Calculated properties

4H-SiC (space group P63mc), S on C's site next to S on C's site, 4H polytype, charge 0, Cs symmetry by DFT (r2SCAN) → mean distance from S to 3 Si neighbours (for the defect's S) 2.159 Å, net spin moment 0 μB